First-principles data

* intermetallic BaAu3Bi3 in P6_3/m, neutral Au vacancy (VAu), 28 atoms/cell: DFT (LDA) density of states within about 0.4 eV of the Fermi energy 0.417 states/eV per atom
* Zr5AlC2 (zirconium aluminum carbide) in P-6m2, Pb incorporated on the Al sublattice (PbAl), 1 of 4 replaced: DFT (LDA) density of states within about 0.4 eV of the Fermi energy 0.573 states/eV per atom
* intermetallic NbPt9Ga2 in P4/mmm, Cd incorporated on the Ga sublattice (CdGa), 1 of 4 replaced: v2-sregTM density of states within about 0.4 eV of the Fermi energy 0.491 states/eV per atom
* Co5Ni3Si4 (cobalt nickel silicide) in Pm, Ge incorporated on the Si sublattice (GeSi) (site 4 of 4), 1 of 8 replaced: DFT-HSE06 density of states within about 0.4 eV of the Fermi energy 0.368 states/eV per atom
* tin ditelluride (SnTe2) in C2/m, Bi incorporated on the Te sublattice (BiTe), 1 of 16 replaced: r2SCAN+rVV10 density of states within about 0.4 eV of the Fermi energy 0.512 states/eV per atom
* Zr3InB in Pm-3m, C substituting for B, 25% C: r2SCAN+SOC density of states within about 0.4 eV of the Fermi energy 0.511 states/eV per atom
* TiW in Pmmn, neutral Ti-on-W antisite (next to 12 Ti and 2 W), 32-atom cell: r2SCAN+D3(BJ) density of states within about 0.4 eV of the Fermi energy 1.150 states/eV per atom
* Sc2InSe in P63/mmc, Cd substituting for In, 1 in 8: r2SCAN+rVV10 density of states within about 0.4 eV of the Fermi energy 0.568 states/eV per atom
* intermetallic Au5Ag4Zn4 in I4/m: DFT-PBEsol density of states within about 0.4 eV of the Fermi energy 0.284 states/eV per atom, modulus of rigidity (Hill average) 26.05 GPa, Young's modulus E in the Hill approximation 73.49 GPa, elastic stiffness constant C11 157.7 GPa, elastic stiffness constant C12 123.7 GPa, elastic stiffness constant C13 127.2 GPa
* intermetallic ScIrGa in Pnma: optB86b-vdW density of states within about 0.4 eV of the Fermi energy 0.543 states/eV per atom
* TaNbW2S8 (tantalum niobium tungsten sulfide) in P3m1, neutral Li in an interstitial position (Li_i), 36 atoms/cell: rVV10 density of states within about 0.4 eV of the Fermi energy 0.475 states/eV per atom
* Ni3Cu in Pmm2: DFT-PBEsol density of states within about 0.4 eV of the Fermi energy 1.458 states/eV per atom, spin polarization near EF -53.64 %, largest on-site spin moment 0.555 μ_B
* Bi2Te3-type indium(III) telluride in R-3m, Na incorporated on the In sublattice (NaIn), 1 of 14 replaced: DFT-HSE06 (remark: doubtful: the cells may differ in a second way, such as a distortion that only some of them made, so their differences needn't come from the stated change) density of states within about 0.4 eV of the Fermi energy 0.312 states/eV per atom
* Rh6In3B2Sn2 in P-62m, neutral Rh vacancy (VRh), 26 atoms/cell: DFT-PBEsol density of states within about 0.4 eV of the Fermi energy 0.368 states/eV per atom
* intermetallic Ag9In2Bi in P4/mmm: rev-vdW-DF2 density of states within about 0.4 eV of the Fermi energy 0.294 states/eV per atom
* Sr2FeAlO6 (strontium iron aluminum oxide) in P4/mmm, Ge incorporated on the Al sublattice (GeAl), 1 of 4 replaced: DFT-r2SCAN (remark: doubtful) density of states within about 0.4 eV of the Fermi energy 0.236 states/eV per atom, spin polarization near EF -15.33 %, total spin magnetic moment of the cell 14.47 μ_B